DFT results

Crystal, Symmetry, System, Functional, Remark, Result
Li2HgGeO4, C2221, "+3% uniaxial strain along [010], other dimensions held", DFT (PBEsol), -, strain energy 3.874 meV per atom; longitudinal stress in uniaxial tension (+) or compression (−) 3.334 GPa
BaAl₂SnO₆, "P4/mmm, tetragonal", -, DFT (PBEsol), doubtful, density of states N(E) averaged over approximately EF ± 0.2 eV 0.186 states/eV per atom
ordered MoS₁.₅Se₀.₅, -, two-dimensional crystal, vdW-DF-cx, doubtful, E_vac − E_CBM 3.94 eV
RbNbN2, R-3m, -, PET-OMat-S (machine-learned potential), without LO-TO splitting, top zone-centre optical mode 618 cm-1
MgIn₂SnO₆, "P-6m2, hexagonal", -, MACE-MPA-0 (machine-learned potential), -, polycrystalline shear modulus in the Voigt-Reuss-Hill approximation 29.51 GPa; E_Hill 82.67 GPa; stiffness matrix element C11 195.2 GPa; stiffness matrix element C12 171.9 GPa; stiffness matrix element C13 95.20 GPa; stiffness matrix element C33 166.5 GPa
GeTeSe₄, "Cmmm, orthorhombic", -, DFT (PBEsol), -, formation enthalpy 0.14 eV atom⁻¹
ordered KSnAs₀.₅Sb₀.₅, "P3m1, trigonal", uniaxial [1-100] strain of +2%, HSE06 hybrid DFT, "doubtful: the step to a band edge, which was taken from another method's bands, may not hold here", calculated energy band gap 0.34 eV
ordered BaTi₀.₅Zr₀.₅O₃, "P4/mmm, tetragonal", "uniaxial [100] strain of +2%, laterally clamped", r2SCAN meta-GGA, -, electron effective mass m* 0.69 m0
AlRuO3, Pm-3m, -, DFT (PBE), not the ground state, average volume per atom 10.2 A^3/atom
wurtzite aluminium phosphide, "P6₃mc, hexagonal", -, GFN1-xTB (tight binding), -, average volume per atom 21.5 A^3/atom
ordered Zn₁.₅Cd₀.₅SnO₄, "Pm, monoclinic", uniaxial [001] strain of -3.6%, DFT (PBEsol), doubtful, hole effective mass mh* harmonically averaged over directions 1.431 m0
ordered In₀.₅Al₀.₅Sb, "Cm, monoclinic", "uniaxial [001] strain of +2%, laterally clamped", MACE-MPA-0 (machine-learned potential), -, strain energy 2.824 meV per atom; longitudinal stress in uniaxial tension (+) or compression (−) 1.366 GPa
PdRuGeSi, "Pmn2₁, orthorhombic", -, DFT (PBE), -, formation enthalpy -0.48 eV atom⁻¹
TiMoN₂, "P-6m2, hexagonal", uniaxial [1-100] strain of -1.2%, DFT (PBE), -, density of states N(E) averaged over approximately EF ± 0.2 eV 0.585 states/eV per atom; average electron speed at the Fermi level 2.491 10⁵ m/s; strain energy 1.943 meV per atom; longitudinal stress in uniaxial tension (+) or compression (−) -5.253 GPa
TiSi3O8, Cmmm, -, DFT-LDA, doubtful, electron effective mass m* 1.77 m0
Cd5SeTe4, I4/mmm, +2% uniaxial strain along [110], SevenNet-l3i5 (machine-learned potential), -, strain energy 1.815 meV per atom; longitudinal stress in uniaxial tension (+) or compression (−) 1.014 GPa